Crystal  Symmetry  Theory  Remark  Result
C16H20CuN14  #2  r2SCAN+rVV10  -  energy above the convex hull 221 meV atom⁻¹; cohesive energy 4.72 eV/atom; density 1.76 g/cm³
RbBiSe2O8  #148  DFT (r2SCAN)  -  heat of formation -1.10 eV/atom
TlVS2O8  #147  r2SCAN+U  -  spontaneous magnetization 0.14 T
MoNb5Ta4  #123  DFT (r2SCAN)  -  ρλ along the worst axis 7.80 ×10⁻¹⁶ Ω m²
PdAgO2  #47  DFT (r2SCAN)  -  minimum Pd–O interatomic distance 2.01 Å; minimum Ag–O interatomic distance 2.17 Å
RaCuCmO2(BO3)  #100  DFT (r2SCAN)  -  basal-plane hole effective mass 0.45 m₀
ZrPdPt4  C2/m  DFT (r2SCAN)  -  average volume of zirconium atoms by Bader partitioning 11.6 Å^3; average volume of palladium atoms by Bader partitioning 14.8 Å^3; average volume of platinum atoms by Bader partitioning 17.4 Å^3
PuNi4  C2/m  DFT (r2SCAN)  -  average QTAIM charge of Pu 1.25 e; average QTAIM charge of Ni -0.31 e
La2SbS5  #55  DFT (r2SCAN)  -  electronic DOS at the Fermi energy 0.19 per eV per atom
C30H28N2NiS4  #2  r2SCAN+rVV10  -  bandgap pressure coefficient αP -2.1 meV/GPa; calculated derivative of the band gap with respect to ln V 0.02 eV; calculated volume deformation potential of the minimum direct band gap 0.01 eV; modulus of hydrostatic compression 11.4 GPa
NiPtCuGa  Pmmm  DFT (r2SCAN)  -  average volume of nickel atoms by Bader partitioning 11.3 Å^3; average volume of platinum atoms by Bader partitioning 17.9 Å^3; average volume of copper atoms by Bader partitioning 10.7 Å^3; average volume of gallium atoms by Bader partitioning 11.0 Å^3
LaAu3Zn4  P4/mmm  DFT (r2SCAN)  -  interband part of Im ε(ω) at a photon energy of 0.5 eV 103; interband part of Im ε(ω) at a photon energy of 0.75 eV 72; interband part of Im ε(ω) at a photon energy of 1 eV 52; interband part of Im ε(ω) at a photon energy of 1.25 eV 30; interband part of Im ε(ω) at a photon energy of 1.5 eV 18; interband part of Im ε(ω) at a photon energy of 2 eV 11
Al3Co8Mn4Ge  #166  DFT (r2SCAN)  -  minimum Mn–Co interatomic distance 2.42 Å; minimum Co–Ge interatomic distance 2.43 Å; minimum Co–Al interatomic distance 2.45 Å
ordered Sr3Sb1.5P0.5  #14  r2SCAN+rVV10  -  E(VB) − E(VB−1) 0.00 eV
Sn4Rh4La3  #217  DFT (r2SCAN)  -  bare Drude plasma energy 1.63 eV; energy of the lowest-lying plasmon 12.44 eV; solar absorptance of an opaque sample 46 %; visible light transmission (VLT) through a 10 nm film 22 %; average interband contribution to Im(ε) in the 800–2500 nm range 31
Ga2Th3  #127  DFT (r2SCAN)  -  average volume of thorium atoms by Bader partitioning 28.8 Å^3; average volume of gallium atoms by Bader partitioning 24.9 Å^3
CuMgSc  #189  DFT (r2SCAN)  -  unscreened plasma frequency 4.02 eV; Fermi velocity vF (rms) 3.76 ×10⁵ m/s; ρ0 × λ 12.6 ×10⁻¹⁶ Ω m²; plasma frequency along the direction where it is lowest 3.53 eV; largest principal plasma frequency 4.87 eV; figure of merit ρλ along the optimal transport axis 7.99 ×10⁻¹⁶ Ω m²
Zn2Zr2C  #166  DFT (r2SCAN)  -  bulk modulus B0 100 GPa
K2BiF8  C2/m  DFT (r2SCAN)  -  EFG Vzz (K) -2.18 ×10²¹ V/m²; K quadrupolar asymmetry parameter ηQ 0.55; absolute value of eQV_zz/h at the potassium nucleus 3.17 MHz; highest K NQR frequency 1.67 MHz; EFG Vzz (Bi) -8.60 ×10²¹ V/m²; Bi quadrupolar asymmetry parameter ηQ 0.95
AuRh3Y2Ge4  #115  DFT (r2SCAN)  metallic, and in good metals electrons carry most of the heat  B/G 6.84; longitudinal sound velocity 4.33 km/s; shear sound velocity 1.52 km/s; Debye-averaged speed of sound 1.72 km/s; Debye temperature 195 K; theoretical minimum κL 0.60 W/mK
Ni6NbZr  #187  DFT (r2SCAN)  -  L* 84; a* value -2; b* value 2; chroma in the CIE L*a*b* colour space 3
Cs2NaFeC6N6  #14  DFT (r2SCAN)  -  hole effective mass at 5° from the c* axis 14 m₀; hole effective mass along the b axis 19 m₀; effective mass of holes at 5° to the a-axis 28 m₀
Mo2W5Nb5  #12  DFT (r2SCAN)  -  bulk modulus B0 248 GPa
LiAt  P63mc  r2SCAN+rVV10  -  calculated bandgap 3.75 eV